Simulation summary

When AlGaN2 [No. 123] (-0.75% uniaxial deformation along [110]) is calculated with GGA-PBEsol, the aggregate compressional wave velocity VP is 9.239 km/s, the transverse sound velocity vt of the polycrystalline aggregate is 5.628 km/s and the Debye temperature from elastic constants is 894.4 K.
We ran GGA-PBEsol on LaS2Y [No. 123] and found that its aggregate compressional wave velocity VP is 5.356 km/s, its transverse sound velocity vt of the polycrystalline aggregate is 2.867 km/s and its Debye temperature from elastic constants is 337.7 K.
When Rb4ICl3 [Pm-3m] is calculated with GGA-PBEsol, the aggregate compressional wave velocity VP is 2.796 km/s, the transverse sound velocity vt of the polycrystalline aggregate is 1.535 km/s and the Debye temperature from elastic constants is 149.9 K.
When rock-salt BaS [Fm-3m] (-1.6% biaxial strain in the (110) plane) is calculated with GGA-PBEsol, the aggregate compressional wave velocity VP is 4.398 km/s, the transverse sound velocity vt of the polycrystalline aggregate is 2.461 km/s and the Debye temperature from elastic constants is 258.9 K.
Experiment gives InSb (F-43m) at ambient pressure a longitudinal speed of sound of 3.4 km/s, a transverse speed of sound of 1.91 km/s (293 K) and a Debye temperature of 206 K (calorimetric). When InSb (indium antimonide) (at p = 2 GPa) is calculated with PET-OMAD-S (machine-learned potential), the aggregate compressional wave velocity VP is 3.590 km/s, the transverse sound velocity vt of the polycrystalline aggregate is 1.925 km/s and the Debye temperature from elastic constants is 199.4 K.
We ran PET-OMat-S (machine-learned potential) on Mo3Ti [Pm-3n] and found that its aggregate compressional wave velocity VP is 6.086 km/s, its transverse sound velocity vt of the polycrystalline aggregate is 3.194 km/s and its Debye temperature from elastic constants is 421.8 K.
Measurements on unstrained ZnO (hexagonal, point group 6mm, P63mc) find a longitudinal speed of sound of 6400 m/s, or 6.4 km/s (single crystal, extensional mode). Measurements on unstrained ZnO (wurtzite, P63mc) find a transverse speed of sound of 2945 m/s and a Debye temperature of 416 K (extrapolated to 0 K). When ZnO (zinc oxide) (biaxial ε∥ = -1%, (0001) plane) is calculated with GGA-PBEsol, the aggregate compressional wave velocity VP is 5.944 km/s, the transverse sound velocity vt of the polycrystalline aggregate is 2.582 km/s and the Debye temperature from elastic constants is 382.8 K.
We ran GGA-PBE on B6MoNb2 [No. 166] and found that its aggregate compressional wave velocity VP is 8.780 km/s, its transverse sound velocity vt of the polycrystalline aggregate is 5.184 km/s and its Debye temperature from elastic constants is 818.9 K.
When BInN2 [No. 115] (biaxial ε∥ = +1%, (110) plane) is calculated with GGA-PBEsol, the aggregate compressional wave velocity VP is 7.527 km/s, the transverse sound velocity vt of the polycrystalline aggregate is 4.216 km/s and the Debye temperature from elastic constants is 649.2 K.
When antifluorite rubidium telluride (-1% uniaxial deformation along [001]) is calculated with GGA-PBEsol, the aggregate compressional wave velocity VP is 2.490 km/s, the transverse sound velocity vt of the polycrystalline aggregate is 1.309 km/s and the Debye temperature from elastic constants is 118.5 K.
When Al2PSb [No. 115] (+1.5% uniaxial deformation along [001]) is calculated with GGA-PBEsol, the aggregate compressional wave velocity VP is 5.712 km/s, the transverse sound velocity vt of the polycrystalline aggregate is 3.208 km/s and the Debye temperature from elastic constants is 365.6 K.
We ran GGA-PBEsol on Ge3O8Si [No. 71] and found that its aggregate compressional wave velocity VP is 8.732 km/s, its transverse sound velocity vt of the polycrystalline aggregate is 5.034 km/s and its Debye temperature from elastic constants is 799.0 K.
We ran GGA-PBEsol on AlAs2B [No. 115] (-0.5% uniaxial deformation along [100]) and found that its aggregate compressional wave velocity VP is 6.444 km/s, its transverse sound velocity vt of the polycrystalline aggregate is 3.784 km/s and its Debye temperature from elastic constants is 476.7 K.
When AlGaP2 [No. 115] (biaxial ε∥ = +1.2%, (110) plane) is calculated with GGA-PBEsol, the aggregate compressional wave velocity VP is 6.769 km/s, the transverse sound velocity vt of the polycrystalline aggregate is 3.899 km/s and the Debye temperature from elastic constants is 470.9 K.
We ran r2SCAN meta-GGA on VWSi4 [Cmmm] and found that its aggregate compressional wave velocity VP is 7.766 km/s, its transverse sound velocity vt of the polycrystalline aggregate is 4.889 km/s and its Debye temperature from elastic constants is 680.8 K.
When BrCu4I3 [No. 215] is calculated with GFN1-xTB (tight binding), the aggregate compressional wave velocity VP is 3.792 km/s, the transverse sound velocity vt of the polycrystalline aggregate is 1.785 km/s and the Debye temperature from elastic constants is 195.9 K.
When KMgH3 [Pm-3m] is calculated with PET-OMAD-S (machine-learned potential), the aggregate compressional wave velocity VP is 6.667 km/s, the transverse sound velocity vt of the polycrystalline aggregate is 4.262 km/s and the Debye temperature from elastic constants is 599.4 K.
When B4YZr [No. 47] is calculated with GGA-PBEsol, the aggregate compressional wave velocity VP is 9.165 km/s, the transverse sound velocity vt of the polycrystalline aggregate is 5.953 km/s and the Debye temperature from elastic constants is 876.6 K.
When L12 Pd3Sn [No. 221] is calculated with PET-OMAD-S (machine-learned potential), the aggregate compressional wave velocity VP is 4.678 km/s, the transverse sound velocity vt of the polycrystalline aggregate is 2.340 km/s and the Debye temperature from elastic constants is 312.3 K.
When BAs (zincblende, F-43m) at ambient pressure is measured, the Debye temperature is 800 K. We ran PET-OMAD-S (machine-learned potential) on c-boron arsenide (at p = 12 GPa) and found that its aggregate compressional wave velocity VP is 7.759 km/s, its transverse sound velocity vt of the polycrystalline aggregate is 4.568 km/s and its Debye temperature from elastic constants is 647.1 K.
As measured, CdF2 (fluorite, Fm-3m) at ambient pressure has a longitudinal speed of sound of 4.829 km/s (295 K, Hill average of single-crystal constants, ultrasonic pulse), a transverse speed of sound of 2.26 km/s (295 K, Hill average of single-crystal constants, ultrasonic pulse) and a Debye temperature of 322.7 K (295 K, from elastic constants, Hill average of single-crystal constants, ultrasonic pulse). We ran PET-OMAD-S (machine-learned potential) on fluorite CdF2 [Fm-3m] (at 10 GPa) and found that its aggregate compressional wave velocity VP is 5.469 km/s, its transverse sound velocity vt of the polycrystalline aggregate is 2.299 km/s and its Debye temperature from elastic constants is 337.2 K.
We ran PET-OMAD-S (machine-learned potential) on half-Heusler BiFeNb [No. 216] and found that its aggregate compressional wave velocity VP is 4.625 km/s, its transverse sound velocity vt of the polycrystalline aggregate is 2.308 km/s and its Debye temperature from elastic constants is 293.8 K.
When Ir6NbTa [No. 225] is calculated with GGA-PBEsol, the aggregate compressional wave velocity VP is 5.714 km/s, the transverse sound velocity vt of the polycrystalline aggregate is 3.370 km/s and the Debye temperature from elastic constants is 454.3 K.
When RuSiW [No. 216] is calculated with GGA-PBEsol, the aggregate compressional wave velocity VP is 5.738 km/s, the transverse sound velocity vt of the polycrystalline aggregate is 2.813 km/s and the Debye temperature from elastic constants is 373.2 K.
We ran SevenNet-0 (machine-learned potential) on CsCl-type AlRu and found that its aggregate compressional wave velocity VP is 5.697 km/s, its transverse sound velocity vt of the polycrystalline aggregate is 2.713 km/s and its Debye temperature from elastic constants is 380.6 K.
When GaN2Sc [No. 156] (biaxial ε∥ = +2%, (0001) plane) is calculated with GGA-PBEsol, the aggregate compressional wave velocity VP is 6.802 km/s, the transverse sound velocity vt of the polycrystalline aggregate is 3.453 km/s and the Debye temperature from elastic constants is 491.3 K.
When zinc-blende GeSn (biaxial ε∥ = -1.5%, (001) plane) is calculated with GGA-PBEsol, the aggregate compressional wave velocity VP is 4.177 km/s, the transverse sound velocity vt of the polycrystalline aggregate is 2.344 km/s and the Debye temperature from elastic constants is 255.6 K.
Measurements on Si (Fd-3m) at ambient pressure find a longitudinal speed of sound of 9101 m/s and a transverse speed of sound of 5.34 km/s. Measurements on Si (diamond, Fd-3m) at ambient pressure find a Debye temperature of 640 K (300 K). We ran PET-OMAD-S (machine-learned potential) on Si (silicon) (at p = 2 GPa) and found that its aggregate compressional wave velocity VP is 8.311 km/s, its transverse sound velocity vt of the polycrystalline aggregate is 4.626 km/s and its Debye temperature from elastic constants is 568.6 K.
When In4SbN3 [P-43m] is calculated with GGA-PBEsol, the aggregate compressional wave velocity VP is 4.338 km/s, the transverse sound velocity vt of the polycrystalline aggregate is 1.898 km/s and the Debye temperature from elastic constants is 237.4 K.
When TiNiSi [F-43m] is calculated with PET-OMat-S (machine-learned potential), the aggregate compressional wave velocity VP is 7.098 km/s, the transverse sound velocity vt of the polycrystalline aggregate is 4.186 km/s and the Debye temperature from elastic constants is 566.9 K.
We ran GGA-PBEsol on Li2NaS6Y3 [No. 12] and found that its aggregate compressional wave velocity VP is 5.276 km/s, its transverse sound velocity vt of the polycrystalline aggregate is 3.095 km/s and its Debye temperature from elastic constants is 373.3 K.
Experiment gives unstrained MgO (Fm-3m) a transverse speed of sound of 5.76 km/s (293 K). Experiment gives unstrained MgO (periclase, Fm-3m) a longitudinal speed of sound of 9.692 km/s (single crystal, 298 K, isotropic average from single-crystal data) and a Debye temperature of 946 K (single crystal). When MgO (magnesium oxide) (+1.5% shear, axes [110] and [001]) is calculated with GGA-PBEsol, the aggregate compressional wave velocity VP is 9.523 km/s, the transverse sound velocity vt of the polycrystalline aggregate is 5.911 km/s and the Debye temperature from elastic constants is 920.3 K.